Simulation summary

r²SCAN+SOC predicts that fluorite titanium dioxide has a m_e* of 0.82 mₑ. When TiO2 (anatase, I41/amd) is measured, the electron mass is 1 m_e (smallest effective mass, slightly oxygen-deficient).
DFT-PBE predicts that α-bismuth ferrite (+1.5% biaxial strain in the (0001) plane) (remark: doubtful) has a m_e* of 8.77 mₑ.
DFT (r2SCAN) gives SnSi6C7 in R3m (at 2 GPa) a m_e* of 0.44 mₑ.
DFT-PBE gives brownmillerite Sr2In2O5 (-0.8% uniaxial strain along [100]) a m_e* of 0.28 mₑ.
DFT (r2SCAN) gives beta-lithium orthovanadate (remark: doubtful) a m_e* of 7.78 mₑ.
SCAN predicts that Cu2InAlO4 in P-3m1 has a m_e* of 0.55 mₑ.
DFT-PBEsol gives defect chalcopyrite zinc gallium selenide in I-4 a m_e* of 0.13 mₑ.
DFT-PBEsol predicts that PbZnSeTe in P3m1 has a m_e* of 0.36 mₑ.
DFT-PBEsol gives lanthanum lutetium oxide (LaLuO3) in P-3m1 (remark: doubtful) a m_e* of 1.10 mₑ.
DFT-PBEsol gives GeSi2O6 in C222 (+2.4% biaxial strain in the (100) plane) a m_e* of 0.53 mₑ.
DFT (LDA) predicts that Mg2AsI in R3m has a m_e* of 0.13 mₑ.
DFT-PBEsol gives Zn2SnGeO6 in R3 a m_e* of 0.18 mₑ.
DFT-PBEsol predicts that PbCd3S2Se2 in Cm (-1% biaxial strain in the (100) plane) has a m_e* of 0.33 mₑ.
revTPSS gives Mg4SnSiO8 in P3m1 (+1.5% uniaxial strain along [0001]) a m_e* of 0.40 mₑ.
DFT-PBEsol gives TiCoBi in F-43m a m_e* of 2.05 mₑ.
rVV10 gives Al2TeSe in R3m a m_e* of 0.36 mₑ.
DFT-PBEsol predicts that ScSi2TaO8 in I-4m2 has a m_e* of 1.65 mₑ.
DFT-PBEsol gives Ba2SrTi3O9 in Cmmm (+2.4% uniaxial strain along [100]) a m_e* of 0.56 mₑ.
LDA (VWN) predicts that lithium hexafluorostannate (Li2SnF6) in P-31m (+1% uniaxial strain along [11-20]) has a m_e* of 0.78 mₑ.
DFT-PBEsol gives ScGaAl2O6 in R3 a m_e* of 0.47 mₑ.
DFT (r2SCAN) gives Sc3Ga2AlN6 in Cm (at 4 GPa) (remark: doubtful) a m_e* of 0.76 mₑ.
DFT-PBEsol gives La3GeN3O2 in Fmm2 a m_e* of 0.81 mₑ.
DFT-PBE gives PbCaTi2O6 in I-42m (remark: doubtful) a m_e* of 2.67 mₑ.
r²SCAN+D3(BJ) predicts that In4AlAs5 in R3m has a m_e* of 0.03 mₑ.